Calculated properties

Calculations on Zn5Te4Se (R3m) (temperature: 300, mass of: Se, mass: 32.1) with Boltzmann equation in r2SCAN, with Se's mass set to 32.1 yield a share of the lattice thermal conductivity that is tunnelling between modes at 300 K by the Boltzmann equation in r2SCAN, with one element's mass changed of 1.00 %, a share of the heat-carrying phonons' scattering that is by four-phonon collisions at 300 K by the Boltzmann equation in r2SCAN, with one element's mass changed of 16.0 %, a free path beyond which half of the heat is carried at 300 K by the Boltzmann equation in r2SCAN, with one element's mass changed of 236.6 nm, a lattice thermal conductivity along a at 300 K by the Boltzmann equation in r2SCAN, with one element's mass changed of 11.57 W/(m K), a lattice thermal conductivity along b at 300 K by the Boltzmann equation in r2SCAN, with one element's mass changed of 11.57 W/(m K) and a lattice thermal conductivity along c at 300 K by the Boltzmann equation in r2SCAN, with one element's mass changed of 9.14 W/(m K).